First-principles data

Formula  Symmetry  Functional  Voigt-Reuss-Hill Poisson ratio ν_VRH  vL (polycrystal) [km/s]  Polycrystalline transverse sound velocity [km/s]  θD from the mean sound velocity [K]
CoPt7  Fm-3m, #225  SOGGA  0.349  4.526  2.181  299.9
Ag4LaY  F-43m, #216  DFT (PBEsol)  0.369  3.623  1.653  199.8
ScZrRuIr  F-43m, #216  DFT-LDA  0.317  5.361  2.776  365.6
Na3AgBr3I  Pm-3m, #221  PBE0  0.292  3.036  1.644  180.1